DFT results

Task: estimate the r²SCAN+SOC result for SnWS3Se(110) surface (space group Imm2) (10.2 Å film).
Answer: work function 5.57 eV

Task: estimate the DFT-PBEsol result for V5Sb4(110) surface (space group I4/m) (20.7 Å film).
Answer: work function 4.34 eV

Task: estimate the r²SCAN+SOC result for Al5TaTi4(110) surface (space group P4/mmm) (7.9 Å film).
Answer: work function 4.11 eV

Q: What does DFT-r2SCAN give for Co3Mo2Si4(010) surface (space group Imm2) (11.6 Å film)?
A: The work function is 4.63 eV.

Q: What does DFT-PBEsol give for the (11-20) surface of IrCo2Pt (space group R-3m) (5.3 Å film)?
A: The work function is 4.98 eV.

Q: What does DFT-HSE06 give for orthorhombic CoMnGe(001) surface (7.0 Å film) (remark: doubtful)?
A: The work function is 4.60 eV.

Q: What does DFT-HSE06 give for the (001) surface of Ag4Cu (space group P4/nmm) (19.1 Å film)?
A: The work function is 4.18 eV.

Q: What does rMS-RPBEl give for a thin (001)-oriented layer of InSe (about 9 Å thick) (remark: doubtful)?
A: The work function is 4.12 eV.

Q: What does r²SCAN+rVV10 give for NiCa6As2(10-10) surface (space group P-62m) (6.8 Å film)?
A: The work function is 2.71 eV.

Q: What does r²SCAN+rVV10 give for Cu7Ni2(10-10) surface (space group P-31m) (3.7 Å film)?
A: The work function is 4.44 eV.

Task: estimate the DFT-PBEsol result for V_Br^× in a sheet of AgBrCl (36-atom cell).
Answer: work function 6.43 eV

Task: estimate the DFT-PBEsol result for a thin (110)-oriented layer of AgZrMg (about 12 Å thick (on the ordered crystal's own axes), with Zn for the outermost Ag).
Answer: work function 4.05 eV

Q: What does DFT (LDA) give for ordered Ti2In0.5Ga0.5(110) surface (space group C2/m) (11.4 Å film)?
A: The work function is 3.06 eV.

Q: What does MS0 give for AuNbHf(100) surface (space group P4/nmm) (5.1 Å film)?
A: The work function is 3.72 eV.

Task: estimate the DFT-HSE06 result for Bi_Te (site 1 of 3) in a sheet of V2Te3 (8.33% Bi) (remark: doubtful).
Answer: work function 4.65 eV

Task: estimate the r²SCAN+D3(BJ)-ATM result for the (111) surface of Rb2OsF6 (space group Fm-3m) (14.9 Å film) (remark: doubtful: the run may have ended in a false, metastable or unconverged electronic or spin state).
Answer: work function 3.91 eV